LiNiCuZnSb2 in I212121, orthorhombic by r2SCAN+rVV10 → bulk modulus 78 GPa